Relaxed structures from a DFT study of N on O's site near the interface of Al2O3 on GaN(0001)

They can include metastable forms and reference structures, such as a clean host or a free molecule. Learned potentials proposed many of the starting structures, and made any amorphous part.

A periodic cell (Al104Ga150H8N151O157, charge +1, net moment 2 μB), relaxed in HSE06:
570
Lattice="11.037 11.47 0 -11.92 11.47 0 -0.3313 -0.3754 23.6772" pbc="T T T"
N 2.541 3.997 0.044
N -3.609 5.492 0.035
N 0.793 10.084 0.04
N 0.365 21.553 0.048
N -0.516 4.776 0.129
N -3.156 13.932 0.14
N 8.303 13.922 0.112
N 2.088 15.471 0.083
N -0.952 16.258 0.145
N -4.038 16.976 0.062
N 0.345 1.685 0.194
N 4.75 6.271 0.181
N -4.509 8.556 0.152
N 6.967 8.559 0.154
N -7.56 9.372 0.187
N 3.905 9.364 0.182
N -5.368 11.649 0.242
N 6.1 11.641 0.232
N -0.1 13.157 0.205
N 4.314 17.735 0.166
N 1.687 7.06 0.251
N -1.431 7.828 0.291
N -2.32 10.889 0.283
N 9.166 10.892 0.275
N 1.253 18.532 0.263
N -1.862 19.306 0.3
Ga -8.922 10.627 0.749
Ga 2.545 10.626 0.743
Ga -6.741 12.956 0.69
Ga 4.717 12.95 0.671
Ga -9.759 13.67 0.705
Ga 1.722 13.661 0.709
Ga -4.537 15.216 0.697
Ga 6.913 15.206 0.672
Ga 3.874 15.938 0.749
Ga -1.001 3.002 0.774
Ga 1.237 5.24 0.792
Ga -1.899 6.001 0.803
Ga -4.916 6.75 0.768
Ga 3.48 7.58 0.824
Ga 0.343 8.355 0.835
Ga -5.796 9.832 0.833
Ga 5.667 9.829 0.826
Ga -0.51 11.336 0.803
Ga 7.86 12.196 0.849
Ga -1.425 14.482 0.798
Ga -7.605 15.948 0.756
Ga 0.798 16.713 0.815
Ga -2.326 17.479 0.823
Ga -5.356 18.226 0.78
Ga 3.051 19.045 0.821
Ga -0.088 19.823 0.849
Ga -0.947 22.804 0.802
Ga -2.788 9.085 0.887
Ga 8.691 9.087 0.884
Ga -3.605 12.204 0.865
N 2.118 2.206 2.668
N -0.974 2.972 2.719
N 4.31 4.492 2.712
N 1.235 5.262 2.733
N -1.864 6.016 2.749
N -4.945 6.79 2.728
N 6.535 6.789 2.736
N -8.93 10.628 2.708
N 2.54 10.623 2.706
N -0.524 11.376 2.744
N -6.728 12.918 2.669
N 4.743 12.913 2.66
N 1.673 13.674 2.678
N -1.412 14.447 2.743
N -4.518 15.203 2.687
N 6.955 15.2 2.668
N 3.867 15.963 2.711
N -0.961 22.845 2.739
N 3.438 7.565 2.757
N 0.355 8.331 2.768
N -2.753 9.094 2.808
N 8.727 9.092 2.805
N -5.824 9.86 2.766
N 5.648 9.855 2.761
N -3.626 12.166 2.789
N 7.849 12.161 2.773
N 0.792 16.736 2.754
N -2.301 17.488 2.768
N 3.002 19.037 2.756
N -0.081 19.801 2.777
Ga -8.482 12.41 3.345
Ga 2.991 12.406 3.343
Ga -6.275 14.691 3.341
Ga 5.198 14.686 3.329
Ga 0.357 1.698 3.356
Ga 2.553 3.979 3.363
Ga -0.533 4.751 3.379
Ga -3.637 5.5 3.356
Ga 4.765 6.278 3.359
Ga 1.674 7.045 3.391
Ga -1.419 7.805 3.389
Ga -4.519 8.569 3.408
Ga 6.959 8.572 3.405
Ga -7.602 9.359 3.376
Ga 3.869 9.36 3.373
Ga 0.796 10.113 3.403
Ga -2.296 10.885 3.408
Ga 9.181 10.885 3.395
Ga -5.405 11.657 3.377
Ga 6.066 11.657 3.363
Ga -0.083 13.167 3.37
Ga -3.188 13.957 3.387
Ga 8.284 13.956 3.364
Ga 2.112 15.446 3.366
Ga -0.971 16.223 3.403
Ga -4.075 16.974 3.372
Ga 4.326 17.744 3.358
Ga 1.239 18.515 3.401
Ga -1.858 19.277 3.398
Ga 0.361 21.584 3.403
N 0.349 1.693 5.31
N 2.542 3.985 5.318
N -0.535 4.751 5.33
N -3.632 5.517 5.306
N 4.759 6.291 5.311
N 1.664 7.044 5.337
N -1.418 7.809 5.337
N 6.966 8.587 5.346
N -7.609 9.356 5.325
N 3.864 9.357 5.322
N 0.781 10.107 5.345
N 9.185 10.88 5.339
N -5.402 11.653 5.324
N 6.075 11.652 5.31
N -8.493 12.407 5.303
N 2.98 12.406 5.301
N -0.095 13.162 5.326
N -3.182 13.941 5.342
N 8.296 13.941 5.316
N -6.276 14.696 5.298
N 5.199 14.694 5.288
N 2.097 15.452 5.324
N -4.072 16.987 5.322
N 4.317 17.759 5.311
N 1.225 18.511 5.347
N -1.857 19.277 5.345
N 0.347 21.574 5.343
N -4.514 8.589 5.35
N -2.296 10.883 5.354
N -0.977 16.219 5.354
Ga 4.317 4.503 5.928
Ga -4.949 6.795 5.949
Ga 3.432 7.568 5.949
Ga 7.846 12.152 5.949
Ga 4.742 12.918 5.942
Ga 6.961 15.208 5.943
Ga 3.872 15.968 5.926
Ga -0.087 -0.087 5.98
Ga 2.105 2.202 5.968
Ga -0.973 2.965 5.963
Ga 1.223 5.263 5.979
Ga -1.87 6.025 5.956
Ga 6.529 6.797 5.954
Ga -8.045 7.566 5.954
Ga 0.343 8.323 5.984
Ga -2.734 9.092 5.976
Ga 8.745 9.091 5.972
Ga -5.844 9.872 5.966
Ga 5.633 9.87 5.952
Ga -8.931 10.627 5.971
Ga 2.542 10.63 5.973
Ga -0.531 11.386 5.999
Ga -3.634 12.151 5.976
Ga -6.731 12.92 5.953
Ga 1.661 13.67 5.978
Ga -1.411 14.432 5.99
Ga -4.515 15.209 5.965
Ga 0.784 16.729 5.995
Ga -2.31 17.494 5.974
Ga -0.095 19.789 5.988
N 2.095 2.201 7.928
N -0.968 2.956 7.92
N -4.074 3.742 7.891
N 4.314 4.516 7.871
N 1.213 5.265 7.947
N -1.877 6.024 7.904
N -4.943 6.815 7.893
N 6.535 6.816 7.899
N -8.056 7.572 7.904
N 3.425 7.576 7.899
N 0.342 8.316 7.936
N -2.72 9.093 7.925
N -5.852 9.887 7.916
N 5.629 9.882 7.896
N -8.946 10.626 7.918
N 2.526 10.631 7.92
N -11.996 11.369 7.931
N -3.639 12.141 7.931
N 7.851 12.141 7.899
N -6.747 12.926 7.901
N 4.726 12.921 7.888
N 1.647 13.669 7.939
N -4.516 15.212 7.917
N 3.864 15.98 7.87
N -2.319 17.491 7.924
N -0.097 19.78 7.94
N -3.159 20.558 7.92
N -0.524 11.377 7.955
N -1.408 14.421 7.951
N 0.769 16.729 7.965
Ga -2.75 2.455 8.519
Ga 2.568 3.987 8.522
Ga -3.639 5.528 8.547
Ga -6.714 6.296 8.486
Ga 4.764 6.304 8.493
Ga -4.505 8.617 8.514
Ga 6.973 8.62 8.511
Ga -7.619 9.36 8.542
Ga 3.86 9.37 8.531
Ga 6.069 11.673 8.534
Ga -3.19 13.925 8.549
Ga -6.296 14.707 8.519
Ga 5.186 14.703 8.496
Ga 2.122 15.446 8.544
Ga 0.335 1.668 8.593
Ga -0.579 4.752 8.558
Ga 1.673 7.063 8.563
Ga -1.418 7.789 8.577
Ga -10.69 10.082 8.601
Ga 0.784 10.086 8.613
Ga -2.291 10.881 8.584
Ga 9.191 10.879 8.56
Ga -5.421 11.678 8.575
Ga -8.498 12.397 8.567
Ga 2.975 12.402 8.582
Ga -0.098 13.139 8.639
Ga -1.022 16.217 8.584
Ga -4.084 17.002 8.564
Ga 1.231 18.524 8.577
Ga -1.857 19.259 8.584
N -6.701 6.314 10.41
N 4.774 6.326 10.421
N -4.498 8.667 10.446
N 6.984 8.675 10.444
N 5.179 14.722 10.423
N -2.75 2.461 10.455
N 2.595 3.989 10.48
N -0.608 4.75 10.53
N -3.667 5.531 10.508
N 1.695 7.04 10.547
N -1.417 7.755 10.529
N -7.633 9.369 10.486
N 3.848 9.39 10.469
N -2.275 10.89 10.532
N 9.217 10.886 10.504
N -5.465 11.734 10.539
N 6.05 11.722 10.474
N -8.528 12.39 10.524
N 2.95 12.401 10.538
N -3.195 13.93 10.487
N -6.311 14.729 10.456
N 2.146 15.445 10.506
N -4.12 17.009 10.53
N -1.854 19.226 10.541
N 0.321 1.634 10.58
N -10.674 10.018 10.566
N 0.793 10.023 10.577
N -0.107 13.107 10.64
N -1.058 16.215 10.56
N 1.249 18.497 10.563
Ga -4.099 3.72 11.036
Ga 1.216 5.229 10.972
Ga 0.77 16.685 11.005
Ga 2.099 2.213 11.108
Ga -1.017 2.935 11.101
Ga 4.359 4.571 11.086
Ga -4.968 6.865 11.056
Ga 6.503 6.887 11.074
Ga -7.993 7.576 11.085
Ga 3.484 7.607 11.072
Ga -2.712 9.108 11.087
Ga 8.77 9.117 11.079
Ga -5.855 9.917 11.061
Ga 5.626 9.939 11.05
Ga 7.838 12.145 11.145
Ga 4.711 12.98 11.145
Ga -4.542 15.194 11.054
Ga 3.924 16.021 11.061
Ga 0.33 8.24 11.242
Ga -8.945 10.611 11.203
Ga 2.529 10.619 11.208
Ga -3.653 12.147 11.178
Ga -6.821 13.013 11.196
Ga 1.673 13.685 11.213
Ga -1.459 14.4 11.152
Ga -1.948 6.023 11.261
Ga -11.992 11.27 11.266
Ga -0.52 11.268 11.304
Ga -2.396 17.496 11.271
Ga -0.105 19.71 11.252
H -3.616 12.109 12.718
H 7.892 12.093 12.681
O 1.096 5.036 12.806
O -4.889 7.356 12.826
O 6.572 7.429 12.836
O 0.632 16.502 12.838
O 1.836 2.411 12.934
O -7.597 7.47 12.887
O 3.887 7.573 12.874
O -2.414 8.957 12.915
O -6.145 9.949 12.881
O 5.328 10.064 12.863
O 4.408 13.313 12.943
O -4.643 14.833 12.878
O 6.86 14.845 12.86
O 4.291 16.198 12.916
O -2.839 20.451 12.913
O -1.081 3.026 13.042
O -7.294 13.533 12.985
O -7.179 16.281 12.954
O -2.437 6.133 13.126
O 0.216 7.844 13.14
O -0.261 10.694 13.102
O 2.536 10.843 13.092
O -8.903 10.854 13.1
O 1.393 13.944 13.058
O -1.552 14.477 13.092
O -2.908 17.626 13.137
O -0.667 22.158 13.057
O -0.209 19.335 13.176
Al 0.565 3.547 13.669
Al -3.336 7.663 13.657
Al 5.146 14.738 13.735
Al -3.783 19.174 13.652
Al -6.175 8.326 13.797
Al 5.293 8.466 13.798
Al -6.322 14.827 13.782
Al 0.045 15.061 13.788
Al -2.754 2.936 13.85
Al 4.046 6.152 13.899
Al 0.844 6.381 13.915
Al 4.157 10.996 13.921
Al -3.231 14.372 13.907
Al 3.574 17.501 13.917
Al 0.387 17.847 13.941
Al -7.306 10.803 13.95
Al -1.343 20.694 14.047
Al -0.923 9.188 14.069
Al 1.12 11.083 14.322
Al -10.361 11.181 14.281
Al -8.917 13.828 14.302
Al 2.349 13.859 14.57
O 2.446 6.208 14.73
O 8.173 12.822 14.69
O -0.278 5.312 14.85
O -4.529 8.602 14.841
O -3.281 12.791 14.754
O -0.75 16.716 14.83
O 1.976 17.65 14.765
Al -2.118 5.749 14.905
O 6.983 8.659 14.851
Al -2.597 17.225 14.909
O 0.35 0.881 15.002
O -6.389 6.814 15.05
O -7.221 9.364 14.982
O 4.269 9.498 14.96
O -6.445 11.946 14.977
O 5.104 11.966 15.047
O 3.656 15.029 15.004
O 5.072 6.932 15.069
O -1.874 7.639 15.098
O -7.754 14.996 15.069
O -2.274 19.11 15.103
O 1.446 3.201 15.187
O -2.509 4.038 15.159
O 0.681 9.555 15.232
O -2.064 10.244 15.208
O 9.461 10.284 15.2
O -0.019 12.216 15.195
O 2.617 12.203 15.22
O -8.931 12.263 15.238
O -5.234 14.435 15.217
O 6.196 14.474 15.227
O -2.962 15.511 15.184
Al 9.667 12.022 15.286
O 0.272 21.171 15.257
Al -1.781 11.961 15.358
O 0.865 14.604 15.373
Al -4.934 12.625 15.567
Al 6.586 12.68 15.592
O -3.932 5.955 15.69
O -4.416 17.425 15.684
Al -3.548 9.642 15.918
Al 7.989 9.669 15.933
Al -4.991 7.312 16.12
Al 6.509 7.364 16.117
Al 0.579 2.148 16.347
Al -4.01 4.235 16.279
Al -4.472 15.697 16.296
Al 2.488 6.535 16.464
O -4.278 11.089 16.529
Al -7.486 12.322 16.504
Al 4.074 12.319 16.516
Al 1.969 17.93 16.517
Al -0.098 5.212 16.636
Al 4.109 9.205 16.644
O 7.3 11.132 16.553
Al 0.159 13.416 16.646
Al -0.624 16.513 16.629
O -1.164 1.626 16.682
Al -7.424 9.127 16.668
Al 3.921 15.414 16.728
O 0.778 6.714 16.822
O -8.915 8.196 16.832
O 2.67 8.233 16.826
O -1.612 12.901 16.832
Al -7.645 15.372 16.786
Al 0.943 8.907 16.866
O 0.305 17.917 16.929
Al 0.543 20.582 16.89
O -1.717 5.86 16.971
Al -1.92 7.635 17.015
O -2.2 17.31 16.971
Al -2.289 19.094 17.004
O -3.556 8.297 17.084
O 7.994 8.31 17.078
O -5.829 12.898 17.181
O 5.74 12.934 17.224
O -6.173 8.025 17.348
O 3.38 13.827 17.297
O 0.209 3.674 17.443
O 3.175 5.212 17.418
O 5.361 8.099 17.358
O -0.766 8.9 17.44
O -7.537 10.736 17.443
O -6.038 15.951 17.374
O 5.492 15.98 17.38
O 2.804 16.667 17.418
O -1.132 20.37 17.444
O 4.007 10.772 17.484
O -8.177 13.801 17.472
O -0.498 15.004 17.516
O -2.939 3.838 17.762
N -10.581 12.592 17.805
O -3.431 15.3 17.78
Al -1.925 2.453 17.996
Al -2.364 13.936 18.015
Al -4.801 11.843 18.052
Al 6.728 11.843 18.076
O 1.06 12.85 18.119
O 1.52 9.789 18.447
O -9.896 9.808 18.504
Al -2.42 5.378 18.693
O 8.111 12.649 18.74
O -3.445 12.653 18.731
Al -2.848 16.84 18.695
O -1.82 7.212 19.025
Al 2.837 13.775 18.975
O -2.204 18.72 19.017
Al -6.399 7.661 19.069
Al 5.073 7.698 19.062
Al -1.215 9.322 19.117
Al -1.653 20.719 19.138
O -5.596 10.802 19.234
Al 1.089 11.406 19.175
Al 5.45 16.095 19.206
Al -5.97 16.155 19.177
Al 0.346 3.541 19.349
Al -7.409 10.624 19.333
O 5.931 10.81 19.259
O -0.641 11.028 19.309
Al -10.356 11.337 19.298
Al -8.352 13.845 19.265
O 1.675 15.134 19.348
O -1.047 22.457 19.336
O -0.779 2.167 19.366
O 2.203 3.605 19.392
O -0.758 4.974 19.403
Al 2.925 5.34 19.359
O -6.825 6.001 19.431
O 4.66 6.013 19.388
O 1.647 6.63 19.447
O -7.728 8.791 19.425
O 3.743 8.816 19.442
O -2.807 10.134 19.374
O 8.702 10.126 19.373
Al 4.106 10.657 19.371
Al -0.149 14.934 19.392
O -1.214 16.436 19.445
Al 2.498 16.761 19.378
O -1.386 13.671 19.506
O 1.242 18.085 19.476
O -8.589 12.059 19.561
O 2.939 12.053 19.595
O -3.939 5.189 19.707
Al 1.93 8.445 19.651
Al -2.077 11.974 19.672
Al 9.457 11.958 19.676
O 4.35 14.741 19.678
O -4.358 16.71 19.716
Al 1.516 19.869 19.673
Al -0.23 6.68 19.829
O -6.918 14.758 19.764
Al -0.626 18.122 19.825
O -4.985 8.111 19.94
O 6.495 8.108 19.948
Al -4.381 9.707 19.872
Al 7.126 9.693 19.872
O 0.093 8.494 20.088
O -0.308 19.954 20.104
O 1.14 11.16 21.126
O -10.324 11.161 21.173
O 0.54 3.658 21.277
O 3.078 5.135 21.278
O -7.517 10.622 21.3
O 3.979 10.622 21.326
O 6.296 13.566 21.338
O 0.092 15.095 21.316
O 2.614 16.585 21.304
O -2.586 12.1 21.417
O 8.912 12.119 21.398
O -5.142 13.537 21.411
O -8.485 13.745 21.441
O -9.424 8.631 21.485
O 2.03 8.632 21.47
O 2.954 13.741 21.546
O 5.369 16.235 21.531
O -2.501 3.844 21.571
Al -3.874 5.124 21.649
O -0.72 6.302 21.555
O -4.248 9.768 21.64
O 7.258 9.766 21.639
Al 4.794 14.407 21.558
O -2.944 15.339 21.605
O -6.078 16.283 21.592
O -1.133 17.783 21.567
O -3.467 6.916 21.727
O -6.643 7.638 21.745
O 4.833 7.646 21.746
O -1.459 9.256 21.75
Al -8.748 11.907 21.719
Al 2.71 11.915 21.673
Al -6.572 14.454 21.653
Al -4.288 16.624 21.686
O -3.889 18.408 21.739
O -1.879 20.73 21.744
Al 2.245 3.651 21.83
Al 0.47 9.584 21.771
Al 0.044 21.024 21.791
Al -0.87 4.515 21.936
Al -4.845 8.071 21.891
Al 6.636 8.08 21.897
Al -3.527 13.607 21.935
Al 7.902 13.604 21.91
Al 1.793 15.102 21.871
Al -1.3 15.991 21.946
Al 4.49 5.908 22.004
Al -7.801 8.999 22.013
Al 3.656 9.002 22.002
Al 4.042 17.357 21.981
Al -1.862 7.523 22.145
Al -2.715 10.477 22.141
Al 8.782 10.485 22.135
Al -2.28 18.996 22.155
H -0.015 1.286 22.853
H 1.356 6.724 22.911
H -5.652 11.249 22.901
H 5.802 11.232 22.891
H -0.459 12.766 22.863
H 0.915 18.179 22.922
N 4.819 14.332 23.647
N -8.812 11.995 23.654
N 2.649 11.978 23.651
N -6.647 14.345 23.664
